Calculated properties

Q: What does r2SCAN give for CaIrZn$_2$ (space group Cmcm)?
A: The spectral width of the hyperbolic regime is 0.00 eV and the mean imaginary part of the interband dielectric function from 800 to 2500 nm is 33.

Task: estimate the r2SCAN result for HfTi2Ir2In3 (space group Amm2).
Answer: spectral width of the hyperbolic regime 0.00 eV and mean imaginary part of the interband dielectric function from 800 to 2500 nm 50

Q: What does r2SCAN give for Sc$_5$PtCu$_2$ (space group I4/mcm)?
A: The spectral width of the hyperbolic regime is 0.00 eV and the mean imaginary part of the interband dielectric function from 800 to 2500 nm is 39.

Q: What does r2SCAN give for Sr$_2$LaCu$_6$ (space group P6/mmm)?
A: The spectral width of the hyperbolic regime is 0.00 eV and the mean imaginary part of the interband dielectric function from 800 to 2500 nm is 29.

Task: estimate the r2SCAN result for CaNiSn$_4$ (space group Cmcm).
Answer: spectral width of the hyperbolic regime 0.00 eV and mean imaginary part of the interband dielectric function from 800 to 2500 nm 43

Task: estimate the r2SCAN result for SrAu$_3$Ga$_3$ (space group Pmmn).
Answer: spectral width of the hyperbolic regime 0.00 eV and mean imaginary part of the interband dielectric function from 800 to 2500 nm 50

Task: estimate the r²SCAN+rVV10 result for Sn3Sb4 (space group R-3m).
Answer: spectral width of the hyperbolic regime 0.00 eV and mean imaginary part of the interband dielectric function from 800 to 2500 nm 125

Q: What does r2SCAN give for La$_2$Cu$_2$Ga (space group Cmmm)?
A: The spectral width of the hyperbolic regime is 0.00 eV and the mean imaginary part of the interband dielectric function from 800 to 2500 nm is 43.

Task: estimate the r2SCAN result for La$_2$Pt$_4$ZnSi$_3$ (space group P-4m2).
Answer: spectral width of the hyperbolic regime 0.00 eV and mean imaginary part of the interband dielectric function from 800 to 2500 nm 33

Task: estimate the r2SCAN result for Ti$_2$Ni$_9$Al (space group P4/mmm).
Answer: spectral width of the hyperbolic regime 0.00 eV and mean imaginary part of the interband dielectric function from 800 to 2500 nm 41

Task: estimate the r2SCAN result for ZrPt$_4$Al$_3$ (space group R-3m).
Answer: spectral width of the hyperbolic regime 0.00 eV and mean imaginary part of the interband dielectric function from 800 to 2500 nm 41

Q: What does r2SCAN give for MgAg$_6$Al$_2$ (space group P4$_2$/mnm)?
A: The spectral width of the hyperbolic regime is 0.00 eV and the mean imaginary part of the interband dielectric function from 800 to 2500 nm is 30.

Task: estimate the r2SCAN result for Mg$_2$Ga$_7$Al$_2$ (space group P-1).
Answer: spectral width of the hyperbolic regime 0.00 eV and mean imaginary part of the interband dielectric function from 800 to 2500 nm 90

Task: estimate the r2SCAN result for SrAg$_6$Sn$_6$ (space group Immm).
Answer: spectral width of the hyperbolic regime 0.00 eV and mean imaginary part of the interband dielectric function from 800 to 2500 nm 54

Task: estimate the r2SCAN result for YAu$_3$Al$_2$ (space group Cmmm).
Answer: spectral width of the hyperbolic regime 0.00 eV and mean imaginary part of the interband dielectric function from 800 to 2500 nm 26

Q: What does r2SCAN give for CaNi$_2$In (space group Pmma)?
A: The spectral width of the hyperbolic regime is 0.00 eV and the mean imaginary part of the interband dielectric function from 800 to 2500 nm is 36.